DFT (PBEsol) run on baddeleyite (zirconium oxide), (010) facet, film 7.8 angstroms in thickness finished: ⟨dNN⟩ = 2.010 Å, film thickness (nucleus to nucleus) = 6.793 Å, minimum interatomic distance = 1.911 Å
DFT (PBE) run on WPt₃ (I4/mmm, No. 139), (100) facet, film 5.9 angstroms in thickness finished: ⟨dNN⟩ = 2.704 Å, film thickness (nucleus to nucleus) = 3.946 Å, minimum interatomic distance = 2.697 Å
DFT (PBEsol) run on ruthenium metal, (0001) facet, film 8.5 angstroms in thickness finished: ⟨dNN⟩ = 2.569 Å, film thickness (nucleus to nucleus) = 6.225 Å, minimum interatomic distance = 2.569 Å
DFT (PBEsol) run on CoNiAl2 (P21), (001) surface, 4.6 Å film finished: ⟨dNN⟩ = 2.304 Å, film thickness (nucleus to nucleus) = 2.817 Å, minimum interatomic distance = 2.285 Å